{"compound": "PtPd2Ni5Si4", "space_group": "Pm", "system": "As substituting for Si (next to 5 Ni, 2 Pd and 2 Pt), 1 in 8", "method": "hybrid DFT (HSE06)", "density of states within about 0.4 eV of the Fermi energy [states/eV per atom]": 0.138}
{"compound": "(100)-oriented NiIn3 surface", "space_group": "P42/mnm, no. 136", "system": "16.9 Å film", "method": "hybrid DFT (HSE06)", "remark": "doubtful: it includes the strain energy of another functional's geometry", "specific surface energy [J m-2]": 0.7}
{"compound": "(001)-oriented Hf2Sb surface", "space_group": "I4/mmm, no. 139", "system": "4.7 Å film", "method": "HSEsol", "density of states within about 0.2 eV of the Fermi energy [states/eV per atom]": 0.796}
{"compound": "Ti2Sn", "system": "(10-10) film, about 8 Å thick", "method": "PBEsol+SOC", "work function φ [eV]": 4.2}